Formula & Symmetry & Case & Functional & Result \\
\hline
In₂PdZr & Cmcm, No. 63 & - & r²SCAN & cell volume per atom 20.3 Å^3/atom \\
zinc-blende MgTe & - & - & a fit to the RPA's screening (on r2SCAN's bands) & reciprocal screening length 1.09 Å⁻¹ \\
SnBeP₂ (110) surface & I-42d, No. 122 & - & the study of adsorption in HSE06+D4 (starting from r2SCAN's structures) & ΔE_ads of O (HSE06-D4) 0.00 eV; ΔE_ads of S (HSE06-D4) -0.52 eV; E_ads(O) − E_ads(S) (HSE06+D4) 0.518 eV \\
Rh3TlPbS2 & R-3m & - & r2SCAN+rVV10 & bulk modulus B_0 106 GPa \\
orthorhombic Cu₈GeS₆ & - & - & HSE06 & net spin moment 0.00 μB per atom \\
BiSc₂S & R-3m, No. 166 & - & r2SCAN+rVV10 & G-modulus 50 GPa; Young's modulus of elasticity 124 GPa \\
PdSr₂O₃ & Immm, No. 71 & - & HSE06 with spin-orbit coupling where it matters, over all directions & conduction-band effective mass 0.51 m₀ \\
Co₂Mg₃Nd₄ & P2/m, No. 10 & - & r²SCAN & theoretical density 5.45 g/cm3; energy relative to the most stable decomposition products 35 meV/atom; N(E_F) 0.82 per eV per atom \\
Sc₃Ge & P4₂/n, No. 86 & - & r²SCAN & formation enthalpy -0.57 eV per atom \\
ZrO₂ & P4₂/nmc, No. 137 & - & derived from HSE06, and from the study of self-trapping (r2SCAN, with the carrier's self-interaction removed), with any spin-orbit correction & calculated band gap (including any spin-orbit correction) minus the self-trapped hole level depth 3.86 eV \\
AuLa₅Te₄ & I4/m, No. 87 & - & r2SCAN+rVV10 & theoretical density 7.03 g/cm3; energy relative to the most stable decomposition products 7 meV/atom; energy of cohesion 5.11 eV per atom; N(E_F) 0.41 per eV per atom \\
Zr2Cu2Si3 & P4/nmm & (001) surface & r²SCAN & work function Φ 5.01 eV \\
NiEr₅S₄ & I4/m, No. 87 & - & r²SCAN & cell volume per atom 20.6 Å^3/atom \\
Cd₄OS₃ & Pmn2₁, No. 31 & - & evGW0 from r2SCAN & E_g^dir (evGW₀) 2.08 eV \\
PrTiGe & P4/nmm & (001) surface & learned potential, on a structure that it relaxed and DFT didn't & adsorption energy of CO predicted by a machine-learned interatomic potential on its own optimized structure, with no DFT optimization -1.30 eV \\
Hg8Cd3RuTe12 & P1 & (110) surface & r2SCAN+rVV10 & E_surf 0.32 J/m² \\
BeMgO₂ & Pna2₁, No. 33 & - & HSE06 & calculated energy band gap 6.55 eV \\
InTa₃ (100) surface & Pm-3n, No. 223 & - & r²SCAN & E_surf 2.09 J/m² \\
AuSi & Cmcm, No. 63 & compare: mixture & LDA against the same mixture relaxed again & LDA energy relative to the mixture of competing phases -17 meV/atom \\
Mn4RuSi3 & P-31m & - & r²SCAN & bulk modulus B_0 153 GPa \\
Sr2Cu2ZnO2S2 & I4/mmm & - & r²SCAN & cell volume per atom 15.7 Å^3/atom \\
Ag₂Pt₃Ca & P6/mmm, No. 191 & - & r²SCAN & net spin moment 0.00 μB per atom \\
GaCu₄Y & Cmmm, No. 65 & - & r²SCAN & bulk modulus B_0 121 GPa \\
Zn₂PtCa (170) surface & Cmcm, No. 63 & - & r²SCAN & work function Φ 3.26 eV \\